DFT results

Task: estimate the PET-OMat-S (machine-learned potential) result for Bi substituting for Mg in MgIn2HfO6 (space group P-3m1) (1 in 4).
Answer: substitution energy 2.17 eV

Q: What does LDA give for Bi substituting for Te in SnPbTe2 (space group R-3m) (1 in 14)?
A: The calculated occupied-unoccupied gap is 0.000 eV.

Task: estimate the SevenNet-0 (machine-learned potential) result for the (10-10) face of CuAl$_{3}$ (space group P-3m1) (4.8 Å film).
Answer: E$_{surf}$ 0.75 J m-2

Task: estimate the PBE result for Li$_{2}$TiWO$_{6}$ (space group R3).
Answer: lattice constant a 5.108 Å and cell parameter along the c axis 13.71 Å

As measured, CoFe (Pm-3m) has a saturation moment per atom of 2.35 μB (CuZn type, 0 K, ordered state).
Q: What does r²SCAN give for CoFe (space group Pm-3m)?
A: The total magnetic moment per atom is 2.39 μB/atom.

Task: estimate the r²SCAN+rVV10 result for the (010) surface of TiSi (space group Cmmm) (6.2 Å film).
Answer: electronic density of states near the Fermi level (within about 0.2 eV) 0.669 states/eV per atom

Task: estimate the PBEsol result for a bismuth-for-germanium substitution in GeSi$_{2}$ (space group P-3m1) (under +1% of biaxial strain in the (0001) plane ({111} on the underlying cubic axes), 1 in 8).
Answer: lattice constant a 3.934 Å, cell parameter along the c axis 9.566 Å, doped-site bond distance d$_{avg}$, averaged over the 4 nearest neighbours 2.660 Å and atomic volume change ΔΩ/Ω$_{0}$ 0.974 %

Task: estimate the r²SCAN result for the (010) surface of cotunnite-type CaH2 (space group Pnma) (3.5 Å film).
Answer: E$_{surf}$ 0.61 J m-2

Task: estimate the PBE result for a hafnium-for-zirconium substitution in B1 ZrC (1 in 16).
Answer: lattice constant a 4.699 Å, doped-site bond distance d$_{avg}$, averaged over the 6 nearest neighbours 2.341 Å and atomic volume change ΔΩ/Ω$_{0}$ -0.173 %

Q: What does HSEsol give for the (100) face of AuPS$_{4}$ (space group I-4) (6.6 Å film)?
A: The calculated direct gap E$_{g}$,dir is 2.154 eV.

Task: estimate the PBEsol result for the (10-10) face of MnCoS$_{2}$ (space group P-3m1) (8.5 Å film).
Answer: electronic density of states near the Fermi level (within about 0.2 eV) 0.647 states/eV per atom, near-E$_{F}$ spin polarization 20.94 % and largest local spin magnetic moment μ$_{spin}$ 2.596 μ_B

Q: What does PBEsol give for SnPtS$_{4}$ (space group P2/m)?
A: The effective mass of electrons is 0.47 m₀.

Q: What does optB88-vdW give for neutral copper in an interstitial position in Ge$_{11}$Si (space group P3m1) (36-atom cell, Ge-rich) (remark: doubtful: it includes the strain energy of another functional's geometry)?
A: The formation energy E$_{f}$ is 1.74 eV.

Task: estimate the PBE+U result for a two-dimensional structure of Cr$_{2}$F$_{3}$Cl$_{3}$ (remark: doubtful).
Answer: electron affinity χ 5.38 eV

Q: What does PBEsol give for a germanium-for-gallium substitution in Hf$_{2}$GaSb$_{3}$ (space group P-4m2) (1 in 4)?
A: The substitution energy is -0.03 eV.

Task: estimate the PET-OMAD-S (machine-learned potential) result for neutral antisite tantalum on the tungsten sublattice in Ta$_{7}$W (space group Im-3m) (32-atom cell, Ta-rich).
Answer: formation energy E$_{f}$ -0.12 eV

Task: estimate the PBE result for the (11-20) surface of SnGe (space group R-3m) (6.4 Å film, hydrogen-capped).
Answer: IP 4.59 eV

Task: estimate the PBEsol0 result for a (11-20) film of AlBN2 (about 8 Å thick ({110} on the underlying cubic axes), with Sc for the outermost Al).
Answer: IP 4.05 eV

Task: estimate the PET-OMat-S (machine-learned potential) result for Pb$_{6}$S$_{5}$Se (space group C2/m).
Answer: formation enthalpy -0.55 eV/atom

Task: estimate the PET-OMat-S (machine-learned potential) result for ScAlBr$_{5}$Cl (space group P1).
Answer: G$_{Hill}$ 20.37 GPa, Young's modulus (Voigt–Reuss–Hill average) 47.60 GPa, highest Gamma-point phonon wavenumber of the calculated cell 289.6 cm-1 and mixing energy relative to ScAlCl$_{6}$ and ScAlBr$_{6}$ in the R-3 structure 4.669 meV/atom

Q: What does PBE give for the (010) face of ordered Ga$_{0.5}$Al$_{0.5}$As (space group Cm) (8.0 Å film)?
A: The IP is 5.06 eV.

Q: What does PBE+D3(BJ) give for Bi$_{2}$InSbTeSe$_{5}$ (space group Cm)?
A: The average nearest-neighbor distance around Te (CN = 3) is 2.965 Å and the average nearest-neighbor distance around Se (CN = 3) is 2.865 Å.

Q: What does PBE give for luzonite-type In$_{0.25}$Ga$_{0.75}$P (space group P-43m)?
A: The incompressibility is 71 GPa.

Task: estimate the r²SCAN result for the (110) face of Nb$_{2}$RuPt (space group P4/mmm) (8.1 Å film).
Answer: E$_{surf}$ 2.46 J m-2

Q: What does PET-OMat-S (machine-learned potential) give for the (10-10) face of ThRhGa (space group P-62m) (18.4 Å film)?
A: The E$_{surf}$ is 1.27 J m-2.

Q: What does LDA give for the (110) face of Pb$_{2}$SnSe$_{2}$Te (space group I4/mmm) (12.2 Å film)?
A: The E$_{surf}$ is 0.31 J m-2.

Task: estimate the PET-OMAD-S (machine-learned potential) result for In$_{4}$B$_{2}$As$_{5}$P (space group P1).
Answer: formation enthalpy 0.00 eV/atom

Q: What does PBE give for an oxygen-for-nitrogen substitution (site 1 of 5) in Ga$_{5}$AlN$_{5}$P (space group P3m1) (20% O)?
A: The lattice constant a is 3.333 Å, the cell parameter along the c axis is 16.62 Å, the doped-site bond distance d$_{avg}$, averaged over the 4 nearest neighbours is 2.071 Å and the atomic volume change ΔΩ/Ω$_{0}$ is 3.291 %.

Q: What does PBE give for WIrO$_{4}$ (space group P2$_{1}$/c)?
A: The electronic density of states near the Fermi level (within about 0.4 eV) is 0.406 states/eV per atom, the G$_{Hill}$ is 88.23 GPa and the Young's modulus (Voigt–Reuss–Hill average) is 236.0 GPa.

Task: estimate the r²SCAN+rVV10 result for Ti$_{2}$CSn MAX phase.
Answer: electronic density of states near the Fermi level (within about 0.4 eV) 0.473 states/eV per atom

Task: estimate the r²SCAN result for a (10-10)-oriented slab of TiS (about 8 Å thick, with O for the outermost S).
Answer: E$_{vac}$ − E$_{F}$ 2.48 eV

Task: estimate the PBE result for the (110) face of TaTiSi$_{4}$ (space group F222) (8.3 Å film).
Answer: electronic density of states near the Fermi level (within about 0.2 eV) 0.537 states/eV per atom